compound; symmetry; system; theory; largest single-site spin moment (m_max) [μB]
Ba2FeGaF9; P2_1; -; PBE+U; 3.770
PbFe2SnO6; R3; -2.4% uniaxial strain along [0001]; PBE+U; 4.110
manganese silicon nitride (MnSiN2); Pna2_1; +2.4% biaxial strain in the (001) plane; r²SCAN; 3.823
H2FeO2; -; ultrathin sheet, +1% biaxial strain in its plane; HSE; 3.517